Calculated properties

formula  functional  result
Al0.875Ga0.125As0.875P0.125/GaAs0.75P0.25 heterojunction, coherently strained to (001)-oriented GaAs  HSE06 with spin–orbit coupling  electron barrier from the first layer into the second 0.0287 eV; hole barrier from the first layer into the second -0.486 eV; computed first layer's gap 1.96 eV; computed second layer's gap 1.51 eV
hexagonal SrCuAs(10-12)/cubic ScF3(110)  r2SCAN+rVV10 with HSE06 band edges  valence offset (film less substrate) 7.39 eV; conduction offset (film less substrate) -0.874 eV
ε-GaSe(0001)/trigonal AgScSe2(10-10)  r2SCAN+rVV10 with HSE06 band edges  valence offset (film less substrate) 0.145 eV; conduction offset (film less substrate) 0.575 eV
orthorhombic KCuO2(110)/orthorhombic CsO(011)  r2SCAN+rVV10 with HSE06 band edges  valence offset (film less substrate) -1.69 eV; conduction offset (film less substrate) -1.97 eV